DFT results

DFT (r2SCAN) run on Ru2S3Se [P21, #4] finished: elastic stiffness constant C44 = 98.0 GPa, elastic stiffness constant C55 = 97.9 GPa, elastic stiffness constant C66 = 97.5 GPa, elastic stiffness constant C15 = -3.7 GPa, elastic stiffness constant C25 = -1.8 GPa, elastic stiffness constant C35 = -6.6 GPa
r2SCAN+U run on MnO3Si [Pbcn, #60] finished: vibrational free energy at 50 K = 84 meV per atom, vibrational free energy at 100 K = 82 meV per atom, vibrational free energy at 200 K = 74 meV per atom, vibrational free energy at 298 K = 60 meV per atom, vibrational free energy at 600 K = -18 meV per atom, vibrational free energy at 1000 K = -173 meV per atom